Calculated properties

formula & symmetry & case & method & net atomic charge of I from Bader analysis, defect charge state +1 [e] \\
\hline
BiSbTe3 & P2/m, monoclinic & I incorporated on the Te sublattice (I_Te), an ordered alloy, on the 2n site with 1 Sb + 2 Bi neighbours at a mean 3.04 Å & r2SCAN+rVV10 & -0.41 \\